Simulation summary

## RbCaI3 (Pnma, orthorhombic)
HSE06 results
calculated least direct gap: 5.11 eV